Computed values

K<sub>3</sub>H<sub>2</sub>GeNO<sub>3</sub> [P-1, #2], Bi<sub>Ge</sub>, 1 of 4 replaced by r²SCAN => total spin magnetic moment of the cell 1 Bohr magnetons, maximum atom-resolved spin moment 0.242 Bohr magnetons
tetragonal WO3 [P4/ncc], Ni substituting for W, 12.5% Ni by PBEsol => total spin magnetic moment of the cell 2 Bohr magnetons
ordered Cd<sub>0.25</sub>Zn<sub>0.75</sub>O [Pm, #6], Vac<sub>Zn</sub>[0] (site 1 of 6), periodic cell with 32 atoms by SOGGA (remark: doubtful: the moment doesn't fit the electron count, so bands are partly filled on this k-mesh) => total spin magnetic moment of the cell 1.75 Bohr magnetons, maximum atom-resolved spin moment 0.338 Bohr magnetons
monoclinic LaVO<sub>4</sub>, Hf<sub>V</sub>, 1 of 4 replaced by GAM => total spin magnetic moment of the cell 0.999 Bohr magnetons, maximum atom-resolved spin moment 0.504 Bohr magnetons